Computed values

Q: What does LAK on r2SCAN geometries give for a Zn atom (bonded to 5 O; to 4 O without the defect; 3.84 Å from the defect) at an O vacancy (charge 0; the missing O was bonded to 1 In, 1 Ga and 1 Zn; nearest metals Ga at 1.4 Å, Zn at 1.5 Å, In at 2.8 Å, Ga at 3.3 Å and Zn at 3.5 Å) in a-InGaZnO (In:Ga:Zn = 1:1:4) (remark: such values missed their lab check; a learned potential made the glass)?
A: The C_Q(⁶⁷Zn) is 15.6 MHz.